DFT results

Crystal	System	Functional	Remark	Result
single Ta adsorbate per surface cell on the (110) surface of CsCl-type IrAl	surface cell area 101 Å²	r2SCAN + Boltzmann transport	this method missed its lab check on pure metals; a wider cell would probably scatter more	diffuse scattering fraction 1 - p (0 for specular scattering) 0.369; (ρ_film − ρ_0)·t/2 for a thick film with two identical surfaces, averaged over current directions 16.05 μΩ cm nm; thickness-normalised excess resistivity Δρ·d for one surface of a thick film, current in the [001] direction 10.28 μΩ cm nm; thickness-normalised excess resistivity Δρ·d for one surface of a thick film, current in the [1-10] direction 21.63 μΩ cm nm; diffuse scattering cross-section per defect, σ_diff 12.3 Å²; Δ(ρt) relative to the clean surface, per defect per nm² 5.34 μΩ cm nm
bare, flat (110) face of bcc tungsten	primitive 2D unit cell of the surface	LAK + Boltzmann transport	the same calculation in r2SCAN missed its lab check	diffuse scattering fraction 1 - p (0 for specular scattering) 0.027; (ρ_film − ρ_0)·t/2 for a thick film with two identical surfaces, averaged over current directions 0.44 μΩ cm nm; thickness-normalised excess resistivity Δρ·d for one surface of a thick film, current in the [001] direction 0.37 μΩ cm nm; thickness-normalised excess resistivity Δρ·d for one surface of a thick film, current in the [1-10] direction 0.51 μΩ cm nm; pre-relaxation diffuseness 1 - p of electron scattering (0 if perfectly specular) 0.028; excess resistivity × film thickness per surface, thick-film limit, assuming completely diffuse surface scattering 16.32 μΩ cm nm
Mo-terminated A15 Mo3Al(100) with a flat, clean surface	primitive surface cell	LAK + Boltzmann transport	the same calculation in r2SCAN missed its lab check on pure metals	diffuse scattering fraction 1 - p (0 for specular scattering) 0.040; (ρ_film − ρ_0)·t/2 for a thick film with two identical surfaces, averaged over current directions 1.38 μΩ cm nm; (ρ − ρ_bulk)·t per surface of a thick film (current along the lower-ρ of two perpendicular surface axes) 1.26 μΩ cm nm; Δρ·d per surface (thick-film limit, current along the higher-resistivity of two orthogonal in-plane axes) 1.50 μΩ cm nm; pre-relaxation diffuseness 1 - p of electron scattering (0 if perfectly specular) 0.049; excess resistivity × film thickness per surface, thick-film limit, assuming completely diffuse surface scattering 34.14 μΩ cm nm
CsCl-type RuSi(110) capped with a thin melt-quenched Al2O3 layer	layer atom density 52 per nm², sample mean (N = 2), simulation cell area 96 Å²	r2SCAN + Boltzmann transport	this method missed its lab check on pure metals; a learned potential made the layer; a wider cell would probably scatter more	diffuse scattering fraction 1 - p (0 for specular scattering) 0.480; (ρ_film − ρ_0)·t/2 for a thick film with two identical surfaces, averaged over current directions 15.73 μΩ cm nm; thickness-normalised excess resistivity Δρ·d for one surface of a thick film, current in the [001] direction 13.88 μΩ cm nm; thickness-normalised excess resistivity Δρ·d for one surface of a thick film, current in the [1-10] direction 17.65 μΩ cm nm
bcc Mo(211) roughened by 0.5 monolayer of its own atoms on random lattice sites	arithmetic mean, n = 2 samples, simulation cell 146 Å² in area	LAK + Boltzmann transport	the same calculation in r2SCAN missed its lab check	diffuse scattering fraction 1 - p (0 for specular scattering) 0.775; (ρ_film − ρ_0)·t/2 for a thick film with two identical surfaces, averaged over current directions 9.19 μΩ cm nm; thickness-normalised excess resistivity Δρ·d for one surface of a thick film, current in the [1-1-1] direction 7.94 μΩ cm nm; thickness-normalised excess resistivity Δρ·d for one surface of a thick film, current in the [01-1] direction 10.44 μΩ cm nm
annealed layer of randomly deposited F (8.2 atoms/nm²) on Si-terminated fluorite CoSi2(111)	average of 2 samples, as-cut top layer 0.77 Å above the next (Co) layer, surface cell area 147 Å²	r2SCAN + Boltzmann transport	this method missed its lab check on pure metals	diffuse scattering fraction 1 - p (0 for specular scattering) 0.629; Δρ·d per surface, thick-film limit 11.88 μΩ cm nm
clean, atomically flat fcc Ir(332)	primitive 2D unit cell of the surface	r2SCAN + Boltzmann transport	this method missed its lab check	diffuse scattering fraction 1 - p (0 for specular scattering) 0.795; (ρ_film − ρ_0)·t/2 for a thick film with two identical surfaces, averaged over current directions 4.87 μΩ cm nm; thickness-normalised excess resistivity Δρ·d for one surface of a thick film, current in the [1-10] direction 3.64 μΩ cm nm; thickness-normalised excess resistivity Δρ·d for one surface of a thick film, current in the [11-3] direction 6.11 μΩ cm nm; pre-relaxation diffuseness 1 - p of electron scattering (0 if perfectly specular) 0.767; excess resistivity × film thickness per surface, thick-film limit, assuming completely diffuse surface scattering 6.13 μΩ cm nm
fcc Al(111) with one adsorbed Si atom per cell	111 Å² surface cell	PBEsol + Boltzmann transport	the same calculation in r2SCAN missed its lab check	diffuse scattering fraction 1 - p (0 for specular scattering) 0.621; Δρ·d per surface, thick-film limit 5.54 μΩ cm nm; diffuse scattering cross-section per defect, σ_diff 14.5 Å²; Δ(ρt) relative to the clean surface, per defect per nm² 1.29 μΩ cm nm